DFT results

r2SCAN predicts that tetragonal potassium radium fluoride (KRa4F10) [I4/m] has an E_form of -3.6 eV per atom.